compound, symmetry, system, measured, functional, remark, result
Au, -, "neutral V_Au defect, 27-atom cell, chemical potentials of the pure elements", "Au (Fm-3m): vacancy formation energy 0.94 eV (monovacancy formation enthalpy, quenching)", PBE, doubtful, formation energy 0.3 eV
MoGeSi, Pmn21, "(100) surface, 5.1 Å film", -, PBE, -, density of states within about 0.2 eV of the Fermi level 0.638 states/eV per atom
tetragonal LaCuOTe(100) slab, "P4/nmm, tetragonal", 8.3 Å thick layer, -, MS2, -, electron affinity 1.9 eV
rhombohedral Sn3SiGe4, "R3, rhombohedral", -, -, optB86b-vdW, doubtful: it includes the strain energy of another functional's geometry, formation energy 0.2 eV per atom
monoclinic Sn2GeSiO8, "C2, monoclinic", -, -, MACE-MPA-0 (machine-learned potential), -, bulk modulus 17 GPa
monoclinic HfSSe, "P21/m, monoclinic", "two-dimensional structure, 3L", -, r2SCAN+D3(BJ), -, electron affinity 5.0 eV
Li3AgC2O6, P1, -, -, PBEsol, -, mean distance from Li to its 3 nearest neighbours 1.966 Å
Sn2GeSi, -, "film with its surfaces parallel to the (010) planes, around 8 Å in thickness, indices relative to the ordered structure's axes", -, LDA, doubtful, density of states within about 0.2 eV of the Fermi level 0.505 states/eV per atom
tetragonal Pb4TeSSe2(110) slab, "P4mm, tetragonal", 9.2 Å thick layer, -, PBEsol, -, mean distance to the nearest neighbour 2.871 Å; distance between the film's outermost nuclei 6.358 Å; shortest distance between two atoms 2.696 Å
orthorhombic Sc2Ta2GaAs(110) slab, "F222, orthorhombic", 4.5 Å thick layer, -, r2SCAN+D3(BJ), -, work function 3.8 eV
monoclinic Ge7Si5, "Cm, monoclinic", -, -, PBE, -, lattice constant a 17.33 Å; lattice constant b 3.990 Å; lattice constant c 7.983 Å; β of the conventional cell 103.3 °
monoclinic Ti4CN3(010) slab, "C2/m, monoclinic", 4.5 Å thick layer, -, r2SCAN, -, density of states within about 0.2 eV of the Fermi level 0.386 states/eV per atom
orthorhombic BeZn2S2Te, "Imm2, orthorhombic", "neutral Te_S defect (next to 4 Zn), 30-atom cell, chemical potentials of the pure elements", -, r2SCAN, doubtful: it includes the strain energy of another functional's geometry, formation energy 1.0 eV
hexagonal YGa3, "P63/mmc, hexagonal", "neutral Y_Ga defect, in the gallium-rich limit, using a cell of 24 atoms", -, MACE-MPA-0 (machine-learned potential), -, formation energy 3.0 eV
Hf2ZrTi2N5, I4/mmm, -, -, PBEsol, -, density of states within about 0.2 eV of the Fermi level 0.392 states/eV per atom
trigonal GaAlNP(11-20) slab, "P3m1, trigonal", 5.3 Å thick layer, -, PBE, -, mean distance to the nearest neighbour 1.985 Å; distance between the film's outermost nuclei 4.337 Å; shortest distance between two atoms 1.808 Å